DFT results

We ran PBEsol on HSE06 bands+SOC on orthorhombic SnS (tin(II) sulfide) (space group #62) and found that its orientation-averaged electron mobility at room temperature is 308.1 cm²/(V s), its μ_n (∥ stress, 300 K) is 241.8 cm²/(V s), its mean transverse electron mobility (⊥ to the loading axis, 300 K) is 341.2 cm²/(V s), its Tr(μ_h)/3 at room temperature is 264.0 cm²/(V s), its 300 K mobility of holes in the loading direction is 309.7 cm²/(V s) and its average μ_h normal to the stress axis at room temperature is 241.2 cm²/(V s). Measurements on SnS (Pnma) find an electron mobility of 8.3 cm²/(V s) (polycrystal, n-type, grain-boundary scattering present) and a hole mobility of 90 cm²/(V s) (orthorhombic, distorted NaCl, 300 K).
We ran PBEsol on HSE06 bands+SOC on trigonal HfSnS₄ (space group #156) (under biaxial strain of -1.5% in the (0001) plane) and found that its orientation-averaged electron mobility at room temperature is 27.70 cm²/(V s), its directionally averaged electron mobility in the plane of the applied strain at room temperature is 40.20 cm²/(V s), its out-of-plane electron mobility at room temperature under in-plane strain is 2.695 cm²/(V s), its Tr(μ_h)/3 at room temperature is 49.53 cm²/(V s) and its in-plane averaged hole mobility μ_h (strained plane, T = 300 K) is 74.18 cm²/(V s).